formula & symmetry & case & theory & volume [Å³ per atom] \\
\hline
LiLa2AuO2Te2 & P-4m2 & +1.5% biaxial strain in the (001) plane & HISS & 22 \\
Hf1 S1 Se1 & P3m1 & 8 GPa & vdW-DF2 & 22 \\
barium strontium magnesium telluride BaSrMgTe3 & Cmcm & - & r²SCAN & 37 \\
vanadium rhodium carbide V2RhC & P6_3/mmc & - & PBEsol & 11 \\